{"compound": "interstitial C at the coincidence interface of Al3Sc(111) with N-terminated wurtzite AlN(000-1)", "system": "most stable site, one solute atom per 1.16 nm², matched at 4:13 surface cells, rotated by 13.9°, AlN strained by 3.2% and 3.2%", "method": "r2SCAN", "remark": "an idealized interface, with no sites tried inside the AlN", "distance between the carbon solute and its closest aluminum neighbor [angstrom]": 2.00, "distance between the carbon solute and its closest scandium neighbor [angstrom]": 2.24, "Bader charge of solute C [e]": -3.16, "Voronoi volume of the C solute [Å^3]": 10.5}